First-principles data

Q: What does r²SCAN give for ordered Pb-for-W substitution (1 per 16 W sites) in W [Im$\bar{3}$m] (charge-neutral W$_{15}$Pb cell with Pm-3m symmetry, uniaxial tensile loading along [100], all other stress components relaxed to zero)?
A: The relative change in volume ΔV/V$_0$ under 15% tensile strain is 4.0 %, the relative change in volume ΔV/V$_0$ under 17.5% tensile strain is 4.3 %, the relative change in volume ΔV/V$_0$ under 18.8% tensile strain is 4.4 % and the relative change in volume ΔV/V$_0$ under 20% tensile strain is 4.2 %.